First-principles data

With ωB97M-V//r2SCAN+rVV10, we obtain for Si(OEt)4 adsorbed on bare monoclinic HfO2(001) (coverage 0.95 per nm², reacted: split into SiC6H15O3 (on Hf and O) and C2H5O (on Hf), 1 Si-O bond opened) (remark: not checked against measurements; the surface is metastable, as it has a lower form; other products may be lower) an adsorption energy of the reacted state relative to the gas-phase molecule (negative if exothermic) of -4.58 eV. With r2SCAN+rVV10, we obtain for F2 on GaN(0001) terminated by a 3:1 mix of OH and H2O on the top Ga atoms (coverage 0.95 per nm², reacted: split into 2 × F (on Ga), 1 F-F bond opened) (remark: not checked against measurements; the slab has an unscreened polarization field; the surface is metastable, as it has a lower form; other products may be lower) an adsorption energy of the reacted state relative to the gas-phase molecule (negative if exothermic) of -3.19 eV.